First-principles data

Within PBEsol, In4BPAs4 (Imm2) (remark: without LO-TO splitting) is found to have a highest optical phonon frequency at Γ of 587 1/cm. Within HISS, Al5PtPd2 (I4/mmm) (remark: without LO-TO splitting) is found to have a highest optical phonon frequency at Γ of 359 1/cm.